Computed values

When a surface Zn atom (bonded to 3 O, and to N of the adsorbate; 1.5 Å below the adsorbate-free surface's top heavy atom) beside intact adsorbed SiH3(NMe2) on pristine am-InGaZnO₄ surface (coverage 0.86 per nm²) is calculated with HSE06 ΔSCF on r²SCAN+rVV10 geometries (remark: its lab check passed, but had no case like this; one small patch, and a learned potential made the glass; its calibration, in a metal, may not carry over; at best metastable, as a reacted form is lower), the core-level Zn 2p3/2 binding energy (from the vacuum level of the adsorbate-free surface, calibrated to one measured line) is 1027.44 eV.
We ran PBEsol on HSE06 geometries on a C dangling bond (backed by three Si) (charge -1; 0.9 Å into the 4H-SiC from the interface at the C face (000-1) of 4H-SiC; nearest its centre are C at 0.0 Å, Si at 1.8 Å and Si at 1.8 Å) in a stack of Al₂O₃/4H-SiC(0001) interface (remark: atoms' shifts narrowly missed their lab check; one small model of the interface) and found that its initial-state C 1s binding-energy shift caused by the defect (one atom 3.0 Å from the defect's centre) is -0.53 eV, its initial-state O 1s binding-energy shift caused by the defect (mean over 2 atoms 3.1 Å from the defect's centre, the lower in value of 2 sorts there) is -0.70 eV, its initial-state O 1s binding-energy shift caused by the defect (one atom 3.1 Å from the defect's centre, the higher in value of 2 sorts there) is -0.17 eV, its initial-state C 1s binding-energy shift caused by the defect (mean over 2 atoms 3.1 Å from the defect's centre, the 3rd highest in value of 3 sorts there) is -0.45 eV, its initial-state C 1s binding-energy shift caused by the defect (mean over 3 atoms 3.1 Å from the defect's centre, the 2nd highest in value of 3 sorts there) is -0.35 eV and its initial-state C 1s binding-energy shift caused by the defect (mean over 2 atoms 3.1 Å from the defect's centre, the highest in value of 3 sorts there) is -0.28 eV.
We ran HSE06 ΔSCF on r²SCAN+rVV10 geometries on a Cl atom (bonded to Hf, and to Al of the surface) of intact adsorbed HfCl4 on amorphous Al2O3 with 7.2 OH per nm² (coverage 0.90 per nm²) (remark: its lab check passed, but had no case like this; one small patch, and a learned potential made the glass; the surface is metastable, as it has a lower form; a bond of the surface opens) and found that its core-level Cl 2p3/2 binding energy (from the vacuum level of the adsorbate-free surface, calibrated to one measured line) is 203.76 eV.
When an isolated Al⁰–Ge⁰ atom pair (lowest electronic state found, relative to the separate atoms) is calculated with scalar-relativistic CCSD(T) (remark: not checked against measurements), the interaction energy (1.1 Å apart) is 44.03 eV, the interaction energy (1.2 Å apart) is 29.98 eV, the interaction energy (1.3 Å apart) is 20.37 eV, the interaction energy (1.4 Å apart) is 13.60 eV, the interaction energy (1.5 Å apart) is 8.699 eV and the interaction energy (1.6 Å apart) is 5.224 eV.
When the reaction Ni(Me-amd)* → Ni(CH3NC(CH3)NCH2)* + H* on Ni(111) (Me-amd: N,N'-dimethylacetamidinate) is calculated with rev-vdW-DF2, the C-H distance in the transition state (breaking bond) is 1.50 Å, the magnitude of the transition state's imaginary frequency (rigid slab) is 944 cm-1, the net Bader charge on the adsorbate in the transition state is -0.20 e and the zero-point correction to the forward barrier is -0.18 eV.
We ran HSE06 (relaxed in HSE06) on an O vacancy that has trapped two H in amorphous Ga₂O₃ (mean over sites) (remark: a learned potential made the glass; not checked against measurements) and found that its lowest single-hop barrier (charge 0, from two H on metals to H2) is 1.42 eV, its lowest single-hop barrier (charge 0, H moves among the metals) is 0.88 eV and its lowest single-hop barrier (charge 0, from two H on metals to one H on metal and a hydroxyl) is 1.39 eV.
When F⁻-induced Si–C bond scission in SiF₃–CH₃ (low-k SiCOH cluster model) in aqueous solution (no further explicit waters, etchant at 1 mol/L, associative path) is calculated with ωB97M-V/SMD//B3LYP-D4 (remark: this method missed its lab check; no saddle was found, so a constrained structure stands in for it; with so few waters the separated reactants lie too high, so the etchant seems too reactive), the Gibbs energy of the second transition state relative to the separated reactants (Si-C breaks, 25 °C) is 161.4 kJ/mol.
When a T-phase (P42/nmc) HfO₂ (001) film with 6 layers of metal ions and vacuum on both sides (indexed on a 3.6 × 3.6 × 5.2 Å cell, with 2 HF taken up on each face per 25 Å² cell) is calculated with one-shot HSE06 on r²SCAN+rVV10 orbitals and geometries (remark: not checked against measurements), the energy of the crystal that it was cut from relative to the bulk monoclinic (P21/c) phase is 155.5 meV per cation.
When the reaction Mo(NMe2)4 → Mo(NMe2)3* + NMe2* (opening one of the surface's Si-Si bonds; Mo(NMe2)4 = tetrakis(dimethylamido)molybdenum) on Si(100)-(2×1), with one H on each dimer atom (1.18 nm² cell) is calculated with r²SCAN+rVV10 (remark: a structure isn't fully relaxed; an unconfirmed saddle), the lower bound on the transition state's imaginary frequency is 34 cm-1.
We ran RPBE//rev-vdW-DF2 on the reaction HCOOH* → CHOH* + O* on Ru(0001) precovered with 1.9 (EtCp) per nm² (1.59 nm² cell) (remark: an adsorbed state may be short-lived) and found that its reverse activation barrier from the separately adsorbed products is 0.92 eV.
When the reaction [C6H17N2Si]* + Mo(NMe2)4 → NMe2* + [C6H17N2Si]Mo(NMe2)3* (Mo(NMe2)4 = tetrakis(dimethylamido)molybdenum) at a full inhibitor layer of bis(dimethylamino)dimethylsilane (bound by SiMe2(NMe2)2 → SiC6H17N2* + ½ H2; 2.0 per nm²) on clean (110) surface of molybdenum (1.54 nm² cell, gas at 10 Pa) is calculated with transition-state theory on rev-vdW-DF2//r²SCAN+rVV10 (remark: not checked against measurements; a structure isn't fully relaxed; from a constrained structure, not a true saddle; its electronic state is in doubt; with estimated vibrations), the log10 of the rate constant of the reaction from the adsorbed state in s⁻¹ (250 °C) is -26.3.
We ran r²SCAN+rVV10 on NaCl-type AlN with 25% Mg and 12.5% Ta substitution on the cation sublattice (stress-free, one quasi-random Al30Mg12Ta6N48 cell) and found that its effective coordination number of N is 5.7 and its mean bond length of N is 2.072 Å.
We ran r²SCAN+rVV10 on the reaction Si-O + HF → Si-F + H-O of one molecule with one Si-O bond in amorphous silicon oxyfluoride (SiOF) whose F atomic fraction is 7% (represented by Si₃₆F₈O₆₈) (at one 1.62 Å bond picked for a low transition state, with the attacked Si bonded to 1 F and 3 O, and the leaving O to 2 Si at an angle of 122° to the bond, with the molecule beside it, before it reacts) (remark: the glass is a bond-switching model) and found that its Bader charge of the attacked Si is 3.27 e, its Bader charge of the leaving O is -1.62 e, its Bader charge of the molecule's F is -0.81 e and its Bader charge of the transferred H is 0.76 e.
When RuO4 adsorbed on a full inhibitor layer of acetic acid (bound by AcOH → C2H3O2* + ½ H2; 6.7 per nm²) on clean (111) surface of copper (1.48 nm² cell) is calculated with transition-state theory on rev-vdW-DF2//r²SCAN+rVV10 (remark: not checked against measurements; the adsorbed precursor is ionized, so this holds only at about one per cell; with estimated vibrations), the Arrhenius activation energy of molecular desorption (250 °C) is 0.61 eV, the log10 of the rate constant of molecular desorption in s⁻¹ (150 °C) is 8.1, the log10 of the rate constant of molecular desorption in s⁻¹ (250 °C) is 9.5 and the log10 of the rate constant of molecular desorption in s⁻¹ (350 °C) is 10.4.
When a dangling bond of Ge3≡Ge• type near the Ge(001)/GeO₂ interface (1.5 Å into the Ge from interface 2, Fermi level at the VBM of Ge, against H2 molecules) is calculated with HSE06 hybrid DFT (remark: one site in one model; not checked against measurements), the formation energy from the H-passivated site (charge +1) is 1.31 eV, the formation energy from the H-passivated site (charge 0) is 0.81 eV and the formation energy from the H-passivated site (charge -1) is 0.83 eV.
We ran CCSD(T)//ωB97X-D3(BJ) on gas-phase negative ion formation via e⁻ + WOF → WF⁻ + O (remark: not checked against measurements) and found that its thermochemical threshold energy at 0 K is 6.45 eV.
We ran a collision-limit estimate on ωB97M(2)//PBE0-D3(BJ) on the gas-phase reaction MoCl(OH)4 → MoCl(OH)3 + OH (remark: not checked against measurements) and found that its log10 of an upper bound on the high-pressure rate constant in s⁻¹ (200 °C) is -17.1, its log10 of an upper bound on the high-pressure rate constant in s⁻¹ (300 °C) is -11.0 and its log10 of an upper bound on the high-pressure rate constant in s⁻¹ (400 °C) is -6.7.
We ran r²SCAN + T-matrix and Boltzmann transport on As on B's site in BN (F-43m) (neutral, 1e20 defects/cm³) (remark: this method missed its lab check) and found that its lattice thermal conductivity at 300 K (with only the defect's mass change) is 353 W/(m K) and its lattice thermal conductivity at 300 K (with only the defect's force-constant change) is 343 W/(m K).
We ran transition-state theory on ωB97M(2)//PBE0-D3(BJ) with Lindemann falloff on the gas-phase reaction Al(C2H5)2Br → AlH(C2H5)Br + C2H4 (remark: the same calculation in ωB97M-V missed its lab check on main-group rates) and found that its log10 of the rate constant in s⁻¹ (300 °C, in 100 Pa of N2) is -0.5.
We ran LAK with a full core hole on r²SCAN geometries on the O atom (of those within 4 Å) whose 1s level changes most at an O vacancy (charge +2) in amorphous mixed oxide of indium, gallium and zinc in the atomic proportions 1:1:4 (remark: such values missed their lab check; a learned potential made the glass; some sites include a lasting rearrangement of the glass) and found that its centroid of the O K-edge absorption (over 528 to 548 eV, with 1 eV broadening, calibrated to ZnO's measured peak, mean over 16 sites) is 538.37 eV, its centroid of the O K-edge absorption (over 528 to 548 eV, with 1 eV broadening, calibrated to ZnO's measured peak, lowest of 16 sites) is 537.79 eV, its centroid of the O K-edge absorption (over 528 to 548 eV, with 1 eV broadening, calibrated to ZnO's measured peak, highest of 16 sites) is 538.83 eV, its scatter (1σ) of the centroid of the O K-edge absorption (over 16 sites) is 0.24 eV, its centroid of the O K-edge absorption (over 528 to 548 eV, with 1 eV broadening, calibrated to ZnO's measured peak, mean over the 4 sites where it's bonded to 1 In, 1 Ga and 1 Zn) is 538.42 eV and its centroid of the O K-edge absorption (over 528 to 548 eV, with 1 eV broadening, calibrated to ZnO's measured peak, mean over the 3 sites where it's bonded to 4 Zn) is 538.42 eV.
We ran B2GP-PLYP-D3(BJ)//ωB97X-D3(BJ) on the gas-phase dissociative ionization e⁻ + GaMe3(CO) → GaMe2(CO) + CH3⁺ + 2 e⁻ (remark: not checked against measurements) and found that its thermochemical threshold energy at 0 K is 12.73 eV.
We ran PBEsol on r²SCAN geometries on an Ir atom inserted into amorphous Ru₃₇Ta₃₇N₂₆ (relaxed from the largest voids, mean over sites) (remark: the same calculation in r2SCAN missed its lab check; a learned potential made the glass; single hops understate the barrier to diffusion) and found that its barrier of the easiest single hop is 1.58 eV and its solution energy at the easiest hop's saddle (against bulk Ir) is 2.51 eV.
We ran HSE06 hybrid DFT on an As-vacancy complex (AsC–VC) in C (Fd-3m) (charge 0, spin 1/2, about C2h symmetry, nucleus: As with 6 C at 1.99 to 2.02 Å, part of the defect, 2.01 Å from the atom with the most spin) and found that its quadrupole coupling eQVzz/h of ⁷⁵As is 58.1 MHz, its field-gradient asymmetry η is 0.46, its net spin on the atom (in its Voronoi cell) is -0.011 electrons, its net s spin on the atom (in its PAW sphere) is -0.011 electrons, its net p spin on the atom (in its PAW sphere) is -0.041 electrons and its net d spin on the atom (in its PAW sphere) is 0.047 electrons.
When rutile-phase TiO₂ containing 2 Y and 1 Mo in place of Ti atoms per 8 formula units (lowest arrangement found, stress-free, space group Imm2, the ideal rutile cell's axes a ≤ b) is calculated with DFT-LDA (remark: not checked against measurements; the cell is polar, so this may be a frozen ferroelectric's response; undoped rutile TiO2 comes out much too soft; includes local shifts around the defects), the ionic polarization from formal charges is 14.5 μC/cm².